Calculated properties

Compound, Space group, System, Method, Result
BaInAlGe2, P3m1, -, DFT-r2SCAN, density of states N(E) averaged over approximately E_F ± 0.2 eV 0.077 states/eV per atom
ScTiMn4, F-43m, -3% biaxial strain parallel to (111), PBEsol+SOC, density of states N(E) averaged over approximately E_F ± 0.2 eV 1.189 states/eV per atom; largest single-site spin moment (m_max) 0.966 Bohr magnetons; maximum on-site orbital magnetic moment (absolute value) 0.013 Bohr magnetons
ScCu4Cd, F-43m, -2.4% biaxial strain parallel to (110), DFT-HSE06, density of states N(E) averaged over approximately E_F ± 0.2 eV 0.382 states/eV per atom; strain energy per atom 11.57 meV/atom; half-trace of the in-plane stress tensor (compression negative) -5.385 GPa
Ti6Ga2C, P4/mmm, -1% uniaxial strain along [001], DFT-r2SCAN, density of states N(E) averaged over approximately E_F ± 0.2 eV 0.951 states/eV per atom; strain energy per atom 0.735 meV/atom; uniaxial tensile stress (negative in compression) -1.534 GPa
Au2Ag5, C2/m, -, DFT-HSE06, density of states N(E) averaged over approximately E_F ± 0.2 eV 0.214 states/eV per atom
D022 TaNi3, I4/mmm, -, WC, density of states N(E) averaged over approximately E_F ± 0.2 eV 0.375 states/eV per atom; average v_F 4.373 10⁵ m/s
C40 VSi2, P6222, -1.2% uniaxial strain along [11-20], WC, density of states N(E) averaged over approximately E_F ± 0.2 eV 0.586 states/eV per atom
TaIrGe, P-6m2, keeping the HfIrGe lattice, vdW-DF-cx, density of states N(E) averaged over approximately E_F ± 0.2 eV 0.272 states/eV per atom; average v_F 4.179 10⁵ m/s